First-principles data

Within DFT-r2SCAN, Ag3BaCa (space group Cmcm) is found to have an unscreened Drude plasma energy of 3.93 eV, a smallest principal Drude plasma energy ħω_p of 3.46 eV, a lowest-energy plasmon of 7.91 eV, a plasmonic quality factor −ε_1/ε_2 at 633 nm of 0.96, a solar absorptance at zero transmittance of 35 % and a T_lum (film thickness 10 nm) of 45 %. ZnGa2Al (space group P4/mmm) was studied in DFT-r2SCAN, where its unscreened Drude plasma energy equals 11.94 eV, its smallest principal Drude plasma energy ħω_p equals 11.52 eV, its lowest-energy plasmon equals 14.27 eV, its plasmonic quality factor −ε_1/ε_2 at 633 nm equals 2.2, its solar absorptance at zero transmittance equals 9 % and its T_lum (film thickness 10 nm) equals 8 %. MnNiSi (space group P-62m) was studied in DFT-r2SCAN, where its unscreened Drude plasma energy equals 2.88 eV, its smallest principal Drude plasma energy ħω_p equals 2.57 eV, its lowest-energy plasmon equals 19.60 eV, its solar absorptance at zero transmittance equals 46 %, its T_lum (film thickness 10 nm) equals 26 % and its hyperbolic spectral bandwidth Δ(ħω) equals 0.00 eV. Ag2Sn7Sr3 (space group P2/m) was studied in DFT-r2SCAN, where its unscreened Drude plasma energy equals 3.49 eV, its smallest principal Drude plasma energy ħω_p equals 2.20 eV, its lowest-energy plasmon equals 11.98 eV, its plasmonic quality factor −ε_1/ε_2 at 633 nm equals 0.48, its solar absorptance at zero transmittance equals 34 % and its T_lum (film thickness 10 nm) equals 28 %. Hf2Pt2Sc (space group P4/mbm) was studied in DFT-r2SCAN, where its unscreened Drude plasma energy equals 2.89 eV, its lowest-energy plasmon equals 14.70 eV, its plasmonic quality factor −ε_1/ε_2 at 633 nm equals 0.21, its solar absorptance at zero transmittance equals 42 %, its T_lum (film thickness 10 nm) equals 26 % and its hyperbolic spectral bandwidth Δ(ħω) equals 0.00 eV. Within DFT-r2SCAN, Ni2PtAu (space group P4/nmm) is found to have an unscreened Drude plasma energy of 5.94 eV, a smallest principal Drude plasma energy ħω_p of 5.39 eV, a plasmonic quality factor −ε_1/ε_2 at 633 nm of 0.71, a solar absorptance at zero transmittance of 28 %, a T_lum (film thickness 10 nm) of 24 % and a hyperbolic spectral bandwidth Δ(ħω) of 0.00 eV. Within DFT-r2SCAN, Mg3Pt2Sr (space group C2/m) is found to have an unscreened Drude plasma energy of 3.53 eV, a smallest principal Drude plasma energy ħω_p of 2.97 eV, a lowest-energy plasmon of 6.82 eV, a plasmonic quality factor −ε_1/ε_2 at 633 nm of 0.77, a solar absorptance at zero transmittance of 33 % and a T_lum (film thickness 10 nm) of 36 %. Within r2SCAN+rVV10, YMg2Bi2 (space group P-3m1) is found to have an unscreened Drude plasma energy of 3.64 eV, a smallest principal Drude plasma energy ħω_p of 0.94 eV, a lowest-energy plasmon of 12.39 eV, a solar absorptance at zero transmittance of 57 %, a T_lum (film thickness 10 nm) of 34 % and a hyperbolic spectral bandwidth Δ(ħω) of 0.56 eV. Within DFT-r2SCAN, ScZrCu (space group Fmmm) is found to have an unscreened Drude plasma energy of 2.64 eV, a smallest principal Drude plasma energy ħω_p of 2.32 eV, a lowest-energy plasmon of 14.04 eV, a plasmonic quality factor −ε_1/ε_2 at 633 nm of 0.64, a solar absorptance at zero transmittance of 35 % and a T_lum (film thickness 10 nm) of 25 %. Zn (zinc metal) (space group P63/mmc) was studied in DFT-r2SCAN, where its unscreened Drude plasma energy equals 8.87 eV, its smallest principal Drude plasma energy ħω_p equals 8.20 eV, its lowest-energy plasmon equals 12.14 eV, its plasmonic quality factor −ε_1/ε_2 at 633 nm equals 0.32, its solar absorptance at zero transmittance equals 22 % and its T_lum (film thickness 10 nm) equals 6 %. Co4HfMg (space group F-43m) was studied in DFT-r2SCAN, where its unscreened Drude plasma energy equals 3.94 eV, its lowest-energy plasmon equals 8.73 eV, its plasmonic quality factor −ε_1/ε_2 at 633 nm equals 0.32, its solar absorptance at zero transmittance equals 36 %, its T_lum (film thickness 10 nm) equals 24 % and its average interband contribution to Im(ε) in the 800–2500 nm range equals 56. Bi2SbZr4 (space group I-42d) was studied in DFT-r2SCAN, where its unscreened Drude plasma energy equals 2.19 eV, its smallest principal Drude plasma energy ħω_p equals 2.05 eV, its lowest-energy plasmon equals 16.76 eV, its solar absorptance at zero transmittance equals 48 %, its T_lum (film thickness 10 nm) equals 32 % and its hyperbolic spectral bandwidth Δ(ħω) equals 0.00 eV.